Simulation summary

HfZrO4 [Cmmm], F on O's site, on the 4g site with 1 Hf + 2 Zr neighbours at a mean 2.10 Å by HSE06 (remark: a lower state may be missing; a further charge may be stable; this method missed its lab check) => q_max (stable charge states) 1 e